Simulation summary

At the r2SCAN level, AlCo2Sc3 (Fd-3m, no. 227) shows a shear modulus G of 28 GPa and a Young's modulus (Y) of 74 GPa. At the r2SCAN level, a neutral missing N atom (Va_{N}) in VMn4N5 (I4/mmm, no. 139) (N-rich conditions) shows an E_form of 0.58 eV. According to r2SCAN, MgScSbTe (P4/mmm, no. 123) has an E_form of -1.00 eV per atom. At the r2SCAN level, ordered Ga0.5Al0.5O (R-3m, no. 166) shows an incompressibility of 177 GPa. At the r2SCAN level, the (011) surface of Ni25RhPt5AuGe30BAs (Pm) (slab: large) shows a ΔE_OH* (r2SCAN) of -1.50 eV. According to r2SCAN, the (1 0 -1) surface plane of Zr2PdN3 (P21/m, no. 11) has an E_vac − EF of 4.19 eV. At the r2SCAN level, a neutral Sb vacancy in Sc6RuSb2 (P-62m) shows a change in total supercell magnetisation on introducing a vacancy of -1.82 Bohr magnetons. At the HSE06 level, ordered SnTe0.25Se1.75 (R3m, no. 160) shows a calculated lowest direct bandgap of 0.57 eV and a calculated band-gap energy (incl. SOC) of 0.40 eV. At the r2SCAN+rVV10 level, Bi9Y12CsTe6 (P-31m, no. 162) shows a volume per atom of 36.8 Å^3/atom. According to r2SCAN, Ba2LiNaB12Se2 (C2/m, no. 12) has a shear modulus G of 59 GPa and a Young's modulus (Y) of 142 GPa. According to r2SCAN, Ga2Pd2Ca (I4/mmm, no. 139) has a magnetization M of 0.00 Bohr magnetons per atom. According to r2SCAN+U, IrNiNa2O6 (R3, no. 146) has a volume per atom of 11.6 Å^3/atom.